Simulation summary

Task: estimate the PBEsol ΔSCF on r2SCAN+rVV10 geometries result for a surface O atom (bonded to H and Al, and to Zr of the adsorbate; 0.5 Å below the adsorbate-free surface's top heavy atom) beside reacted ZrCp(NMe2)3 (turned into C11H24N3Zr (with H from the slab, on O)) on amorphous Al2O3 with 7.2 OH per nm² (coverage 0.45 per nm²) (remark: its lab check passed, but had no case like this; one small patch, and a learned potential made the glass; the surface is metastable, as it has a lower form; other products may be lower).
Answer: O 1s binding energy (referenced to the vacuum level of the adsorbate-free surface, calibrated to one measured line) 537.07 eV and O 1s BE shift from the substrate signal 1.03 eV

Q: What does LDA on r2SCAN+rVV10 geometries give for a shorted capacitor of polar (Pca21) HfO2 (111) between Ru(0001) electrodes (6 cation planes thick, hcp Ru strained to fit the film, abrupt single-domain model, polarization counted from cubic fluorite, with 1/2 H added for each outermost cation at its top interface, polarized away from the top interface) (remark: the same calculation in HSE06 missed its lab check)?
A: The n-type Schottky barrier with polarisation pointing away from the interface is 1.86 eV, the electron SBH at the interface on the head side of the polarization vector is 1.94 eV, the hole barrier height for polarization directed away from the interface is 2.42 eV and the depth of the valence-band maximum below the electrode Fermi level (P toward the interface) is 2.33 eV.

Q: What does HSE give for an N vacancy with added S near the interface of Si3N4 on the polar faces of GaN (1.4 Å into the GaN from interface 1, the Ga face, (0001), of GaN against Si3N4) (remark: one site in one model; a lower state of another sort isn't counted; not checked against measurements)?
A: The energy required to remove the S atom to a free neutral atom at fixed defect charge -1 is 3.00 eV and the BE w.r.t. free S atom (positive = bound, E_F at GaN CB edge) is 4.39 eV.

Q: What does ωB97X-D3(BJ) give for the gas-phase ligand exchange Sc(Me-amd)Cp2 + AlCl3 → Sc(Me-amd)CpCl + AlCpCl2 (Me-amd: N,N'-dimethylacetamidinate)?
A: The entropy of reaction at 298 K and 1 bar is 32.8 J/(mol K) and the ZPE contribution to the enthalpy of reaction is 0.3 kJ mol⁻¹.

Task: estimate the DD-r2SCAN result for a substitutional Ag dopant (Ag_C) in diamond (C) (spin-polarized, total moment 1 μB at charge state +2 and 2 μB at charge state +1) (remark: the spin is unsure; such values missed their lab check).
Answer: emission FWHM at 0 K for electron capture in charge state +2 0.18 eV

Q: What does RPBE//rev-vdW-DF2 give for the reaction Ru(EtCp)2* → Ru(cyclo[C(CHCH3)CHCHCHCH])(EtCp)* + H* on Al-terminated RuAl(100) precovered with 2.5 CH3 per nm² (1.61 nm² cell)?
A: The E_TS(covered) − E_TS(clean), both relative to the gas phase is 0.12 eV.

Q: What does r2SCAN+rVV10 give for a surface Hf atom (bonded to 5 F and O, and to Cl of the adsorbate; 1.7 Å below the adsorbate-free surface's top heavy atom) beside reacted SiCl4 (split into Cl3Si (on O) and Cl (on Hf)) on amorphous HfO2 with a surface fluorine density of 6.7 nm⁻² (adsorption density 0.84 nm⁻²) (remark: one small patch, and a learned potential made the glass; the surface is metastable, as it has a lower form; other products may be lower)?
A: The shortest Hf–F bond length is 1.89 Å, the longest Hf–F bond length is 2.22 Å, the d_Hf-O is 2.02 Å and the interatomic distance of the Hf-Cl bond (substrate to adsorbate) is 2.72 Å.

Task: estimate the transition-state theory on RPBE with r2SCAN+rVV10's prefactor result for an individual Zn atom on the (111) surface of Au (remark: the same calculation in r2SCAN+rVV10 missed its lab check on barriers; the prefactor is assumed, and may be tenfold off).
Answer: Γ_ex per path for adatom exchange with a surface atom at 25 °C 1e+07 s⁻¹, Γ_ex per path for adatom exchange with a surface atom at 100 °C 1.2e+08 s⁻¹, Γ_ex per path for adatom exchange with a surface atom at 250 °C 2e+09 s⁻¹ and Γ_ex per path for adatom exchange with a surface atom at 400 °C 9.3e+09 s⁻¹

Task: estimate the HSE06-D3(BJ) on r2SCAN+rVV10 geometries result for the bilayer with ZrS2 below and PtSSe above, AbC CaB stacking, PtSSe layered S-Pt-Se from the bottom (stacking written from the bottom layer up, anion sites capitalized, lattice mismatch fully accommodated by strain) (remark: not checked against measurements).
Answer: dipole potential step (upper vacuum relative to lower vacuum) 839.9 mV

Task: estimate the CCSD(T)//ωB97X-D3(BJ) result for gaseous NbCl5(AsH3) (name: (arsine)pentachloroniobium) (remark: not checked against measurements; DFT may falsely share the charge between the ion's pieces).
Answer: IP_ad (cation is a complex of weakly interacting fragments) 9.23 eV

Q: What does PBEsol on HSE06 geometries give for an N vacancy (charge 0; spin moment 1 μB; 1.3 Å into the GaN from the interface at the Ga face (0001) of GaN; nearest its centre are O at 0.2 Å, Ga at 2.0 Å and Ga at 2.0 Å) in a stack of SiO2 on the polar faces of GaN (remark: atoms' shifts narrowly missed their lab check; one small model of the interface; atoms move off their sites)?
A: The defect-induced ΔE_B(N 1s) (initial state, one atom 3.3 Å from the defect center, higher of 2 distinct values there) is 0.15 eV and the initial-state Ga 2p binding energy shift due to the defect, for a single atom 3.6 Å from the defect centre is -0.35 eV.

Q: What does HISS give for V_N near the interface of coherently strained Al0.25Ga0.75N on GaN(0001) (6.2 Å into the GaN from interface 2, the N face, (000-1), of GaN against Al0.25Ga0.75N, total charge +2, reaction: H in the N vacancy → the vacancy + H on a nearby anion) (remark: one path at one site in one model; not checked against measurements)?
A: The forward activation energy is 2.67 eV.

Task: estimate the HSE result for the Li-Ca pair (Li_Al–Ca_Al) in AlN (charge -2, spin 1/2, about Cs symmetry, nucleus: N with 4 Al at 1.86 to 1.92 Å, 2.81 Å from the atom with the most spin, mean of 2 alike).
Answer: principal component of A(¹⁴N) with the smallest absolute value 1.26 MHz, ¹⁴N HFC principal value A_ii (second largest in magnitude) 1.27 MHz, principal ¹⁴N hyperfine coupling constant of largest magnitude 6.92 MHz and core-polarization contribution to the ¹⁴N isotropic hyperfine coupling constant -1.67 MHz

Task: estimate the HSE06-D3(BJ)//r2SCAN+rVV10 result for the reaction GaCl3(g) + H* → GaCl2* + HCl(g) (exchange with a surface group; the two bonds swap partners) at a surface Ge atom on hydrogen-terminated Ge(111) surface (1.25 nm² surface cell) (remark: not checked against measurements).
Answer: E_ads before reaction (negative = bound) -0.84 eV, reaction energy from separated reactants to separated products -0.17 eV, reaction energy to the adsorbed product state, referenced to the separated reactants, before desorption -0.55 eV and energy required to desorb the gaseous product 0.38 eV

Q: What does r²SCAN give for the P-P pair (P_Si–P_Si) in sinoite (Si2N2O) (charge -2, C1 symmetry, atom: the defect's P, with 3 N and 1 O as neighbours)?
A: The on-site IFC along the stiffest principal axis (rest of the lattice fixed) is 72.6 eV/Å², the intermediate principal value of the onsite force-constant tensor Φ_ii (all other atoms clamped) is 44.6 eV/Å² and the lowest eigenvalue of the single-atom Hessian (all other atoms frozen) is 37.7 eV/Å².

Q: What does optB88-vdW//rev-vdW-DF2 give for CH2 adsorbed on Mo(110) precovered with 2.3 acac per nm² (1.75 nm² cell, acac: acetylacetonate) (remark: the same calculation in rev-vdW-DF2 missed its lab check on clean surfaces; the layer rearranges into a lower form than its reference; the clean surface's cell may differ in width)?
A: The coverage-induced change in adsorption energy from the clean surface (positive if weaker) is 0.25 eV.

Q: What does r2SCAN ΔSCF on r2SCAN+rVV10 geometries give for an N atom (in C2H6NSb; bonded to 2 C and Sb) of the adsorbed product of the step O-H* + O-Sb(NMe2)2* → (O)2Sb(NMe2)* + HNMe2 (earlier: Sb(NMe2)3 binds at O-H and loses NMe2 as HNMe2) on a-SiO2 functionalized with OH at 4.1 groups/nm² (adsorption density 0.69 nm⁻²) (remark: not checked against measurements; one small patch, and a learned potential made the glass; the surface is metastable, as it has a lower form; the product may have lower forms)?
A: The initial-state part of the N 1s shift (relative to N bonded to 2 C and Sb in gaseous Sb(NMe2)3) is 0.99 eV.

Q: What does rev-vdW-DF2 give for SiH2I2 adsorbed on Ni/Si-terminated NiSi(111) precovered with 6.9 Cl per nm² (1.16 nm² cell) (remark: this method missed its lab check on clean surfaces; it may split as it lands; an adsorbed state may be short-lived; it binds differently on the clean surface)?
A: The coverage-induced change in adsorption energy from the clean surface (positive if weaker) is 0.21 eV.

Q: What does r²SCAN give for the 12 O atoms (those within 4 Å of the defect) at an O vacancy (charge +2; the missing O was bonded to 2 In and 2 Zn; nearest metals Zn at 2.1 Å, In at 2.3 Å, Zn at 2.5 Å, In at 3.0 Å and In at 3.6 Å) in a-InZnO (In:Zn = 1:1) (remark: not checked against measurements; a learned potential made the glass; includes a lasting rearrangement of the glass; without the cell's charged background, about 0.2 eV higher per unit of positive charge)?
A: The average initial-state O 1s core-level binding energy shift relative to the same atoms in the defect-free structure is 0.13 eV.

Q: What does LAK on r2SCAN geometries give for an O atom (bonded to 4 Ga; 3.45 Å from the defect) at interstitial H (charge +1; as a hydroxyl; nearest metals Ga at 2.5 Å, In at 2.6 Å, Ga at 2.6 Å, In at 2.7 Å and In at 2.9 Å) in a-InGaO (In:Ga = 1:2) (remark: such values missed their lab check; a learned potential made the glass)?
A: The oxygen-17 quadrupolar coupling C_Q is -3.06 MHz.

Task: estimate the rev-vdW-DF2 result for the reaction CoCp(CO)2* → Co(CO)2* + (Cp)* on Si-terminated CoSi2(111) precovered with 16.1 Si per nm² (1.49 nm² cell) (remark: DFT didn't follow the whole path).
Answer: stretched Co-C bond length in the TS geometry (bond breaking) 1.99 Å, transition-state imaginary-mode wavenumber with immobile slab atoms, sign dropped 81 1/cm, net charge on the adsorbate at the saddle point (Bader partitioning) -1.04 e and ZPE correction to the forward barrier -0.06 eV

Task: estimate the RPBE//r2SCAN+rVV10 result for tetragonal SrTiO3(001) in a reconstructed, hydroxylated SrO-terminated form with OH shared between two Sr and lattice OH, after adsorption of 1.7 HCl nm⁻² (1.21 nm² surface cell) (remark: a rebuilt layer, which a real surface needn't reach).
Answer: vacuum level offset between the modified and unmodified surfaces (modified minus unmodified), referenced to the bulk-like region of the slab 0.96 eV

Q: What does ωB97M-V/SMD//B3LYP-D4 with no outer waters give for the monoanion [WF2(OH)3(H2O)]⁻ in water solution (octahedral triplet, two unpaired electrons)?
A: The ε_HOMO is -6.726 eV, the LUMO energy level (E_LUMO, potentially a diffuse state) is 0.799 eV, the implicit solvation energy is -326.1 kJ mol⁻¹ and the total dipole moment (COM origin) is 6.97 D.

Task: estimate the r²SCAN result for TaSi2 (space group P6_222) (C40-type structure, fully relaxed shear deformation in the (0001)[01-10] system).
Answer: true stress in shear at 18.8% strain 21.9 GPa, true stress in shear at 19.2% strain 21.9 GPa, true stress in shear at 20.1% strain 21.4 GPa and true stress in shear at 21% strain 20.6 GPa